DFT results

orthorhombic Cd1 In2 Se4 (space group Fmm2), Sn dopant on an In site (Sn(In)) (site 2 of 2), on 1 of 8 sublattice sites by HSE (remark: doubtful: it includes the strain energy of another functional's geometry) → substitution energy 1.51 eV
AuSb2S2 (space group P-1), Ni substituting for Au, 1 in 6 by r2SCAN+rVV10 → substitution energy -0.28 eV
tetragonal Sb2 Zn1 (space group P4_32_12), Cd dopant on a Zn site (Cd(Zn)), on 1 of 8 sublattice sites by vdW-DF2 → substitution energy 0.19 eV
Sn2Ge5Se2Te5 (space group Cm), I substituting for Se (next to 6 Ge), 1 in 6 by PET-OMat-S (machine-learned potential) → substitution energy 0.43 eV
monoclinic Pb7 S3 Se1 Te3 (space group Cm), Li dopant on a Pb site (Li(Pb)) (site 4 of 7), on 1 of 21 sublattice sites by r²SCAN → substitution energy -0.34 eV
hexagonal B1 Pt2 (space group P6_3/mmc), Pd dopant on a Pt site (Pd(Pt)), on 1 of 16 sublattice sites by GGA-PBEsol → substitution energy -0.11 eV
TaRhAl2 (space group P4/mmm), Ti substituting for Ta, 1 in 8 by GGA-PBEsol → substitution energy -0.45 eV
IrCuAl2 (space group Cmme), Ge substituting for Al (14-fold site), 1 in 24 by PET-OMAD-S (machine-learned potential) → substitution energy 1.41 eV
triclinic Ge7 Si5 Sn2 (space group P1), C dopant on a Ge site (C(Ge)) (site 2 of 7), on 1 of 14 sublattice sites by GGA-PBEsol → substitution energy 1.30 eV
monoclinic Y2O3 (space group C2/m), Se dopant on an O site (Se(O)) (site 5 of 5), on 1 of 18 sublattice sites by SevenNet-0+D3(BJ) (machine-learned potential) → substitution energy 4.05 eV
tetragonal Ba1 Mg1 Pt2 Zn1 (space group I-4m2), Ir dopant on a Pt site (Ir(Pt)), on 1 of 10 sublattice sites by GGA-PBEsol → substitution energy 1.31 eV
trigonal Co1 Si1 Ti1 (space group P31m), Re dopant on a Si site (Re(Si)) (next to 6 Co and 3 Ti), on 1 of 9 sublattice sites by vdW-DF2 → substitution energy 1.92 eV
Mg3Cd3S2Se4 (space group P3m1), Sb substituting for Cd (next to 3 S and 1 Se), 1 in 12 by r²SCAN → substitution energy 2.85 eV
hexagonal Cu4 La1 Pt1 (space group P-6m2), Co dopant on a Pt site (Co(Pt)), on 1 of 6 sublattice sites by r²SCAN → substitution energy 2.10 eV
In2NP (space group P3m1), As substituting for N (site 1 of 3), 1 in 9 by r2SCAN+D3(BJ)-ATM → substitution energy -0.96 eV
tetragonal Br1 Cl6 Cs2 Cu1 (space group I4/mmm), I dopant on a Br site (I(Br)), on 1 of 4 sublattice sites by GGA-PBEsol → substitution energy -0.23 eV
monoclinic Bi1 Cu2 O4 (space group C2/c), Pb dopant on a Bi site (Pb(Bi)), on 1 of 4 sublattice sites by r2SCAN+rVV10 (remark: doubtful) → substitution energy 0.77 eV
orpiment (As2S3), Bi dopant on an As site (Bi(As)) (site 2 of 2), on 1 of 16 sublattice sites by rVV10 → substitution energy -0.24 eV
hexagonal Cu1 Hf5 Sb3 (space group P6_3/mcm), Si dopant on a Sb site (Si(Sb)), on 1 of 12 sublattice sites by PET-MAD-S 1.6 (machine-learned potential) → substitution energy -0.33 eV
monoclinic Al8 La1 Mn4 (space group C2/m), Zn dopant on an Al site (Zn(Al)) (10-fold site), on 1 of 16 sublattice sites by DFT-LDA (remark: not the ground state; doubtful: it includes the strain energy of another functional's geometry) → substitution energy 0.58 eV
triclinic Mo1 Nb2 S8 Ta1 (space group P1), Sb dopant on a Nb site (Sb(Nb)) (site 2 of 2), on 1 of 4 sublattice sites by rVV10 → substitution energy 4.72 eV
tetragonal Ge1 S2 Si1 Y4 (space group I-4m2), As dopant on a Ge site (As(Ge)), on 1 of 4 sublattice sites by SOGGA (remark: doubtful: it includes the strain energy of another functional's geometry) → substitution energy -1.52 eV
Ta2PdS6 (space group C2/m), Ge substituting for S (site 3 of 3), 1 in 18 by r2SCAN+rVV10 (remark: doubtful: it includes the strain energy of another functional's geometry) → substitution energy 2.69 eV
4H(a)-TaSe2, Ge dopant on a Se site (Ge(Se)) (site 1 of 4), on 1 of 24 sublattice sites by rVV10 → substitution energy 2.42 eV
trigonal As4 Ca3 Cu2 Ni2 (space group P-3m1), La dopant on a Ca site (La(Ca)) (next to 6 As and 6 Cu), on 1 of 9 sublattice sites by GGA-PBEsol → substitution energy -0.40 eV
trigonal Cu1 Pt2 Si2 Sr1 (space group P-3m1), As dopant on a Si site (As(Si)), on 1 of 8 sublattice sites by MACE-MPA-0 (machine-learned potential) → substitution energy 0.38 eV
monoclinic Ga1 In7 P8 (space group Cm), As dopant on a P site (As(P)) (site 5 of 8), on 1 of 16 sublattice sites by HSE → substitution energy -0.02 eV
orthorhombic Ru5 Si3 (space group Pbam), Fe dopant on a Ru site (Fe(Ru)) (next to 7 Ru and 6 Si), on 1 of 20 sublattice sites by HSE → substitution energy 0.21 eV
orthorhombic I3 Mo1 (space group Pmmn), Se dopant on an I site (Se(I)) (site 2 of 4), on 1 of 24 sublattice sites by rVV10 (remark: doubtful: this method may have relaxed the cell to another structure than the given one) → substitution energy 0.91 eV
orthorhombic I3 Rb1 (space group Pnma), Cs dopant on a Rb site (Cs(Rb)), on 1 of 8 sublattice sites by optB88-vdW (remark: doubtful: it includes the strain energy of another functional's geometry) → substitution energy -0.17 eV
monoclinic As1 In2 Sb1 (space group Pm), Si dopant on a Sb site (Si(Sb)) (site 3 of 3), on 1 of 6 sublattice sites by DFT-LDA (remark: doubtful: it includes the strain energy of another functional's geometry) → substitution energy 1.03 eV
monoclinic Ge2 Sc1 (space group C2/c), Zr dopant on a Sc site (Zr(Sc)), on 1 of 10 sublattice sites by HSE → substitution energy -0.34 eV